Simulation summary

Formula & Space group & System & Theory & Remark & Result \\
\hline
monoclinic ordered SiSe0.5S1.5 & Cm & - & RPBE+D3 & - & hole mass (harmonic mean over directions) 1.579 m_e \\
(001)-oriented Th2S3-type Ti2O3 surface & - & 16.4 Å thick film & SCAN & doubtful: it includes the strain energy of another functional's geometry & surface energy 2.2 J/m² \\
cubic Ti4PdPt3Sn4 & P-43m & - & DFT (PBEsol) & - & mean electron mass 1.21 electron masses \\
delafossite CuInO2 & - & neutral native indium interstitial, 28-atom host supercell & DFT (PBEsol) & - & largest shift of a host atom 0.674 Å \\
(11-20)-oriented rhombohedral perovskite LaAlO3 surface & - & 8.0 Å thick film & PET-OMat-S (machine-learned potential) & - & surface energy 1.1 J/m² \\
ordered As2S1.5Se1.5 & - & 2D sheet & hybrid DFT (HSE06) & doubtful & electron affinity 4.1 eV \\
YScGa2O6 & R3 & - & DFT (PBE) & doubtful: it includes the strain energy of another functional's geometry & energy of mixing from YGaO3 and ScGaO3 in the R32 structure -10.63 meV/atom \\
Ni3PtPd2Au2 & Fmm2 & - & DFT (PBE) & - & energy of formation 0.1 eV per atom \\